Within r²SCAN with HSE06 band edges, interstitial V in scheelite-type LuVO4 (space group I41/a) is found to have a zero-phonon energy for hole capture at a centre of charge +2 of 2.11 eV, a Franck–Condon relaxation energy on hole trapping by the +2 charge state of 0.61 eV, an average phonon energy ⟨ħω⟩ for hole trapping at a defect of charge +2 of 64 meV, a S (Huang–Rhys, lower bound) for h⁺ capture at q = +2 of 9.6, a classical hole capture barrier (q = +2) of 0.91 eV and a free-to-bound emission peak (radiative hole capture, initial q = +2) of 1.50 eV.
Within r²SCAN with HSE06 band edges, Ga on N's site in La2GaN3 (space group C2/c) (site 4e at 0 0.99 0.25) (remark: further charges may be stable) is found to have a charge-state transition level (0/-) referenced to the VBM of 1.77 eV, a charge-state transition level (0/-) under the CBM of 0.85 eV, a charge-state transition level (-/2-) referenced to the VBM of 2.34 eV and a charge-state transition level (-/2-) under the CBM of 0.29 eV.
Within r²SCAN with HSE06 band edges, K vacancy in KBOF2 (space group P21/c) (site 4e at 0.1 0.09 0.43) (remark: further charges may be stable) is found to have an E_ZPL (electron capture, initial charge 0) of 5.56 eV, a Franck–Condon shift for electron capture at charge 0 of 1.85 eV, an average phonon energy for electron capture in charge state 0 of 106 meV, a classical barrier for electron capture by multiphonon emission at a center of charge 0 of 1.87 eV, a luminescence band maximum for radiative capture of an electron by the defect with charge 0 of 3.71 eV and a photoluminescence linewidth at 300 K for recombination of a conduction-band electron with the defect in charge state 0 of 1.06 eV.
Within DFT-r2SCAN, Pr₅Ni₆In₁₁ (100) (space group Cmmm) (top layer 3 In, then In) is found to have a scalar surface stress ½ Tr f (positive if tensile) of 1.4 N/m.